{"compound": "ordered AtBr0.5Cl2.5", "space_group": "Cm", "method": "HSE06+D3(BJ)", "remark": "doubtful: it relaxed to a cell whose proportions differ from the given one's by over 8%", "cell volume per atom [A^3/atom]": 31.7}
{"compound": "GaPdNb6", "space_group": "Pm-3", "system": "point defect In_Ga, sublattice concentration 1/4", "method": "DFT-HSE06", "density of states within about 0.4 eV of the Fermi energy [states/eV per atom]": 0.949}